DFT results

| crystal | case | theory | remark | initial-state As 3d binding-energy shift caused by the defect (one atom 2.5 Å from the defect's centre) [eV] | initial-state As 3d binding-energy shift caused by the defect (mean over 2 atoms 2.9 Å from the defect's centre) [eV] | initial-state As 3d binding-energy shift caused by the defect (one atom 3.1 Å from the defect's centre) [eV] | initial-state In 3d binding-energy shift caused by the defect (one atom 3.7 Å from the defect's centre) [eV] | initial-state In 3d binding-energy shift caused by the defect (one atom 3.8 Å from the defect's centre) [eV] | initial-state Ga 2p binding-energy shift caused by the defect (one atom 3.8 Å from the defect's centre) [eV] |
|---|---|---|---|---|---|---|---|---|---|
| Al₂O₃ on arsenic-terminated (001) In₀.₅Ga₀.₅As | As on Ga's site with added H (charge +1; 8.8 Å into the In0.5Ga0.5As from the interface; nearest its centre are As at 1.0 Å, H at 1.0 Å and As at 2.5 Å) in a stack | PBEsol on HSE06 geometries | atoms' shifts narrowly missed their lab check; one small model of the interface; the alloy is an ordered stand-in | -0.08 | 0.58 | 0.52 | 0.15 | 0.16 | 0.13 |